Calculated properties

compound	space group	theory	isochoric specific heat at 298 K [J/(g K)]
Ba4Sb2O	I4mm	r²SCAN+rVV10	0.209